Compound & Space group & System & Functional & Calculated Eg [eV] & experiment \\
\hline
sodium disulfide & C2/m & - & r²SCAN & 1.73 & - \\
W3Fe & Cmmm & - & HISS & 0.00 & - \\
ZrCuGaSn & P-1 & - & LDA (VWN) & 0.00 & - \\
AlB2PAs2 & Imm2 & -1% uniaxial strain parallel to [010] & AK13 & 1.71 & - \\
CuAl3 & Pmmn & - & HSE & 0.00 & - \\
α-GeSe & Pnma & - & HSE & 1.36 & band gap = 1.16 eV (orthorhombic) \\
BaHgGa2Al & I-4m2 & in the BaZnGa2Al lattice & r²SCAN & 0.00 & - \\
Hf2W3 & R-3m & - & r²SCAN & 0.00 & - \\